[r2SCAN] tetragonal YCo₄Si₂(211) surface (P4₂/mnm, tetragonal): surface energy per unit area = 1.77 J m-2
[r2SCAN+rVV10] Th2SbTe (Fm-3m): mass density = 10.42 g/cm^3, cohesive energy = 5.64 eV/atom, DOS(EF) = 0.60 per eV per atom
[r2SCAN+rVV10] NaCdBi (P63mc): mass density = 6.94 g/cm^3, E_compound − E_competing phases = -75 meV atom⁻¹, cohesive energy = 2.00 eV/atom, DOS(EF) = 0.01 per eV per atom
[r2SCAN+rVV10] monoclinic TaPtTe₃ (C2/m, monoclinic): magnetic moment per atom = 0.00 Bohr magnetons per atom
[r2SCAN] monoclinic NbMoSn₂ (P2/c, monoclinic): volume per atom = 25.5 A^3/atom
[r2SCAN] hexagonal TaSi₂N₄ (P6₃/mmc, hexagonal): mass density = 6.44 g/cm^3, E_compound − E_competing phases = 104 meV atom⁻¹, cohesive energy = 6.39 eV/atom
[r2SCAN] orthorhombic BaCuScS₃ (Cmcm, orthorhombic): mass density = 4.43 g/cm^3, E_compound − E_competing phases = -67 meV atom⁻¹, cohesive energy = 5.03 eV/atom
[r2SCAN] LiSc2O3 (C2/m): magnetic moment per atom = 0.00 Bohr magnetons per atom